Calculations on LiPtF6 (space group R-3) (+0.5% uniaxial strain along [0001]) with MACE-MPA-0 (machine-learned potential) yield an average volume per atom of 14 Å^3/atom.